Calculated properties

Compound  Space group  System  Theory  Remark  Result
disilicon dinitride oxide  Cmc2₁, orthorhombic  carbon-on-nitrogen substitution, net spin 0 μB at charge +1 and 1 μB at charge 0  DFT (r2SCAN)  a lower electronic state was found; one charge would lose its carrier to a band; such energies were too low in their lab check  vertical emission energy for radiative electron capture at charge state +1 5.42 eV; vertical optical transition energy for hole ionization at q = +1 0.21 eV
amorphous In-Ga oxide (In:Ga = 1:5)  -  In atom (bonded to 6 O; 2.66 Å from the defect) at interstitial H (charge -1; as a hydroxyl; nearest metals Ga at 2.5 Å, In at 2.7 Å, Ga at 2.7 Å, Ga at 2.9 Å and Ga at 2.9 Å)  HSE06 on r2SCAN geometries  such values missed their lab check, which had only other elements; a learned potential made the glass; metals trap two of the electrons, and in HSE06 such forms are almost never as stable as charge +1  ¹¹⁵In C_Q -279 MHz
V_O–H complex near the a-Al₂O₃/1L-WSe₂ interface  -  1.7 Å into the amorphous Al2O3 from interface 1  r2SCAN+rVV10  one site in one model; not checked against measurements  binding energy (positive if bound) relative to interstitial H 4.8 Å into the amorphous Al2O3 (Fermi level at the VBM of monolayer WSe2) 0.80 eV; binding energy (positive if bound) relative to interstitial H 4.8 Å into the amorphous Al2O3 (Fermi level at mid-gap of monolayer WSe2) 0.80 eV; binding energy (positive if bound) relative to interstitial H 4.8 Å into the amorphous Al2O3 (Fermi level at the CBM of monolayer WSe2) 0.56 eV
amorphous In-Ga-Zn-O (In:Ga:Zn = 3:1:2)  -  In atom (bonded to 5 O; to 6 O without the defect; 2.59 Å from the defect) at an O vacancy (charge +2; the missing O was bonded to 2 In, 1 Ga and 1 Zn; nearest metals In at 1.9 Å, Ga at 2.0 Å, In at 2.6 Å, In at 2.9 Å and Zn at 3.2 Å)  HSE06 on r2SCAN geometries  such values missed their lab check, which had only other elements; a learned potential made the glass; includes a lasting rearrangement of the glass  ¹¹⁵In C_Q -289 MHz
tetragonal (P42/nmc) phase of Hf₀.₅Zr₀.₅O₂ doped with K on 6.25% of cation sites, with 4.69% of the O sites vacant for charge compensation  -  stress-free, one quasi-random Hf15Zr15K2O61 cell  DFT (LDA)  not checked against measurements; the tetragonal cell is distorted, and is tetragonal only on average  ε_∞ (mean) 5.15
amorphous In-Zn-O with In:Zn = 1:3  -  O atom (bonded to 1 In and 3 Zn at 1.98 to 2.07 Å), defect-free, quenched sample 5  DFT (r2SCAN)  such values missed their lab check; a learned potential made the glass  ¹⁷O quadrupolar coupling constant C_Q 3.71 MHz; quadrupolar asymmetry 0.74
BiSbTe₃  P2/m, monoclinic  magnesium-on-antimony substitution, an ordered alloy  hybrid DFT (HSE06)  this method missed its lab check  highest stable defect charge state 0.00 e; lowest stable charge state q -1 e
reaction Cu(hfac)(cod)(g) + 4/3 (CH3)3CNH2(g) → Cu(s) + 11/8 cyclo[CHCHCHCHCHCHCHCH](g) + 4/3 CH3C(CH2)CH3(g) + 2 CO(g) + 2/3 N2(g) + 6 HF(g)  -  cod: 1,5-cyclooctadiene, hfac: hexafluoroacetylacetonate  r2SCAN+rVV10//rev-vdW-DF2  this method missed its lab check, putting depositions too far uphill  ΔE_el for the reaction 5.13 eV; Δ_rG at 200 °C, p_i = 1 bar for every gas -2.34 eV; Δ_rG at 300 °C, p_i = 1 bar for every gas -3.74 eV; Δ_rG at 400 °C, p_i = 1 bar for every gas -5.14 eV
clean (111) surface of rhodium  -  surface Rh atom (bonded to H and 9 Rh; level with the adsorbate-free surface's top heavy atom; one of 2 alike) beside reacted SiHCl3 (split into Cl2Si (on Rh), H (on Rh) and Cl (on Rh)), coverage 1.01 per nm²  PBEsol ΔSCF on r2SCAN+rVV10 geometries  its lab check passed, but had no case like this; other products may be lower  Rh 3d5/2 BE (vs. E_F, one-point calibration to experiment) 306.72 eV; binding energy offset of the rhodium 3d5/2 photoemission peak from the substrate's own peak -0.50 eV
B-diniobium pentoxide  -  interstitial tungsten atom  G0W0 from r2SCAN + r2SCAN relaxation energies  a lower state may be missing; spin-orbit coupling matters here, and is left out; less sure for a partly filled d or f shell; the host's gap is unsure; not converged with the cell's size; not checked against measurements  transition level (0/+2) above E_v 3.34 eV
Nb monomer at a step with a close-packed edge row on Nb(110)  -  -  transition-state theory on r2SCAN+rVV10 with PBEsol's prefactor  this method missed its lab check on barriers; the slab's magnetism may be an artefact  Γ_hop per path on the terrace at 25 °C 1.2e+08 s⁻¹; Γ_hop per path on the terrace at 100 °C 7.9e+08 s⁻¹; Γ_hop per path on the terrace at 250 °C 6.8e+09 s⁻¹; Γ_hop per path on the terrace at 400 °C 2.3e+10 s⁻¹
reaction Si2H6* → 2 SiH3* on Si-terminated CoSi2(111) precovered with 3.4 (EtCp) per nm²  -  1.49 nm² cell  harmonic transition-state theory on r2SCAN+rVV10//rev-vdW-DF2  the same calculation in rev-vdW-DF2 missed its lab check on clean surfaces' barriers; the layer has a lower arrangement that the search missed; DFT didn't follow the whole path  log10 k_fwd (s⁻¹) at 200 °C -12.4; log10 k_fwd (s⁻¹) at 300 °C -8.5; log10 k_fwd (s⁻¹) at 400 °C -5.7; log10 of the reactive sticking coefficient at 300 °C, neglecting site blocking by the layer -20.7